Computed values

compound & space group & case & method & remark & result & experimental value \\
\hline
CuAu-ordered CuInS2 & P-4m2 & Mo substituting for In, 1 in 8 & HSE06 & - & calculated maximum gap around the Fermi energy 0.807 eV; calculated occupied-unoccupied gap 0.807 eV; total spin magnetic moment of the cell 1 μ_B; maximum local spin moment 0.712 μ_B & undoped CuInS2 (I-42d): band gap 1.56 eV \\
Cd1 Cl6 Mn1 Na2 & R3 & neutral Na vacancy defect (v_Na) (site 1 of 2), 30-atom cell & HSE06 & - & calculated maximum gap around the Fermi energy 3.553 eV; calculated occupied-unoccupied gap 0.000 eV; total spin magnetic moment of the cell 14 μ_B; maximum local spin moment 4.566 μ_B & - \\
Pb3 S2 Se3 Sn2 & R3m & Br substituting for S (Br_S) (next to 6 Pb), 25% Br & TASK & - & calculated maximum gap around the Fermi energy 0.781 eV; calculated occupied-unoccupied gap 0.000 eV & - \\
Rb2PoBr6 & Fm-3m & In substituting for Po, 1 in 4 & DD-RSH-CAM & - & calculated maximum gap around the Fermi energy 3.450 eV; maximum local spin moment 0.108 μ_B & - \\
Ga6 S3 Se2 Te1 & P3m1 & - & HSE06+D3(BJ) & - & calculated maximum gap around the Fermi energy 0.964 eV; calculated occupied-unoccupied gap 0.964 eV & - \\
Na2AgTlF6 & R3 & Sn substituting for Tl, 1 in 4 & LDA & doubtful & calculated maximum gap around the Fermi energy 1.036 eV & - \\
sodium lithium carbonate & P-62m & Cl substituting for O (Cl_O) (5-fold site), 1 in 18 & HSE06 & - & calculated maximum gap around the Fermi energy 3.254 eV; calculated occupied-unoccupied gap 3.254 eV; total spin magnetic moment of the cell 1 μ_B; maximum local spin moment 0.193 μ_B & - \\
O4 Sc1 Y1 & Cm & - & HISS & - & calculated maximum gap around the Fermi energy 6.266 eV; calculated occupied-unoccupied gap 6.266 eV & - \\
Bi1 Ge1 Na1 Te3 & P3m1 & - & r²SCAN & - & calculated maximum gap around the Fermi energy 1.208 eV; calculated occupied-unoccupied gap 1.208 eV & - \\
stannite Cu2HgSnSe4 & I-42m & Ru substituting for Sn, 1 in 5 & MN15 & doubtful & calculated maximum gap around the Fermi energy 1.511 eV; calculated occupied-unoccupied gap 1.511 eV & undoped Cu2HgSnSe4 (tetragonal, I-42m): band gap 0.17 eV \\
HgZnS2 & P-4m2 & In substituting for Hg, 1 in 8 & HSE06 & - & calculated maximum gap around the Fermi energy 1.456 eV; calculated occupied-unoccupied gap 0.000 eV & - \\
Mo1 O6 Sc2 & P42/mnm & neutral Mo vacancy defect (v_Mo), 36-atom cell & r²SCAN & - & calculated maximum gap around the Fermi energy 0.889 eV; calculated occupied-unoccupied gap 0.889 eV & - \\